First-principles data

Si(CH3)(OH)2–OSiH3 + H3O⁺(aq) (Si–O acid hydrolysis, low-k OSG cluster model), with 6 extra explicit water molecules and 1 M etchant, via an associative route
functional: LC-ωPBE-D3(BJ)/SMD//B3LYP-D4
remark: this method missed its lab check; probably too high, as the hydronium must stay beside the bond
Gibbs free energy of the reactant complex relative to the separated reactants at 25 °C: 17.6 kJ/mol
Gibbs free energy difference ΔG at 25 °C of transition state 1 (Si-O formation accompanied by H transfer) with respect to the sum of the isolated reactants: 73.6 kJ/mol
free energy of the adduct intermediate relative to the isolated reactants at 25 °C: 74.0 kJ/mol
Gibbs free energy of TS2 (Si–O bond cleavage) relative to the separated reactants at 25 °C: 78.6 kJ/mol
Gibbs free energy change from the separated reactants to the product complex at 25 °C: 38.7 kJ/mol

hexagonal GaN (P6_3mc), Y on Ga's site at the perfect basal screw dislocation, Burgers vector 1/3⟨11-20⟩, line along ⟨11-20⟩, core structure: shuffle set, in the middle of a six-membered ring, one defect per 12.7 Å of line
functional: HSE06 on r²SCAN geometries
remark: not checked against measurements
ground-state charge of the core-segregated defect with E_F at the middle of the band gap: 0.00 e
stable q (bulk site, E_F − E_V = E_g/2): 0.00 e

third activated complex of the reaction in which an aqueous NH2O⁻ ion breaks the silicon–germanium bond of the SiGe model compound Si(GeH3)3-GeH3, 3 further explicit waters, etchant at 1 mol/L, associative path; at this point: H transfer
functional: B3LYP-D4/C-PCM
internuclear distance of the scissile Si–Ge bond to the leaving group: 4.736 Å
imaginary-mode frequency ν_i (magnitude): 1291 cm⁻¹

Ru(dmbd)(CO)3* → Ru(CH3C(CH)C(CH2)CH3)(CO)3* + H* on Ru(0001) + 7.5 CO/nm², 1.59 nm² cell, dmbd: 2,3-dimethylbutadiene
functional: r²SCAN+rVV10//rev-vdW-DF2
remark: the same calculation in rev-vdW-DF2 missed its lab check on clean surfaces' barriers; the barrier may be too high, as the path starts above the reactants' lowest state; only an estimate, as no saddle converged
transition-state energy relative to the adsorbed reactant: 1.04 eV
saddle-point energy with respect to the gaseous reactant: -2.89 eV

Mg at the coincidence-lattice interface between Rh(111) and Si-terminated 3C-SiC(111), 1 solute per 0.75 nm², 4:3 surface unit cell match, twist angle 30°, SiC strain 0.7% and 0.7%
functional: r²SCAN
remark: not checked against measurements; an idealized interface, with no sites tried inside the SiC
min E_seg vs. substitutional solute in bulk Rh (E_seg < 0: segregation favored): -0.33 eV

theta-Al2O3, hydrogen interstitial defect next to a hafnium atom occupying an aluminum lattice site, charge +1, spin 1/2, on the Al site with 6 O at a mean 1.93 Å, about Cs symmetry, nucleus: O with 1 H at 1.09 Å and 3 Al at 1.83 to 2.01 Å, 1.09 Å from the atom with the most spin
functional: HSE
remark: this charge is never the stable one
¹⁷O principal hyperfine coupling constant (smallest in magnitude): -145 MHz
intermediate-magnitude principal value of the ¹⁷O hyperfine tensor: -145 MHz
largest-magnitude principal value of the ¹⁷O hyperfine tensor: -207 MHz
core spin-polarisation contribution to A_iso(¹⁷O): 15.0 MHz

reaction MoO2(acac)2* → MoO2(CH3C(O)CC(CH3)O)(acac)* + H* on Mo(110) precovered with 3.4 C2H5 per nm², 1.75 nm² cell, acac: acetylacetonate
functional: harmonic transition-state theory on rev-vdW-DF2
remark: this method missed its lab check on clean surfaces' barriers; may be too fast, as any rise to the separated fragments isn't counted
lg(k_fwd/s⁻¹) at 200 °C: 7.5
lg(k_fwd/s⁻¹) at 300 °C: 8.5
lg(k_fwd/s⁻¹) at 400 °C: 9.3
log10(s_r) at 300 °C, with s_r the reactive sticking coefficient without blocking by the layer: 0.0

β-Si3N4(0001) passivated by 6.0 NH2 and 6.0 NH per nm², etch step (*N)HfF3 + HCl(g) → *NH + HfClF3(g) (HCl breaking the last Hf-N back bond; once the site has reacted with 2 HF; Hf in place of the reacting Si atom; the site also has a dative bond to *NH2), surface unit cell of 1.50 nm²
functional: HSE06-D3(BJ)//r²SCAN+rVV10
remark: not checked against measurements; a proton is already shared or passed in the adsorbed state
adsorption energy before reaction (negative if bound): -1.13 eV